Computed values

- Ta2Nb2CN3 (P-3m1), (11-20) face, film 7.7 angstroms in thickness: optB88-vdW average DOS within approximately ±0.2 eV of the Fermi level 0.494 states/eV per atom